{"compound": "trigonal ordered InSe0.5S0.5", "space_group": "P-3m1", "method": "PBE+D3(BJ)", "remark": "doubtful", "static dielectric constant ε0": 10.6}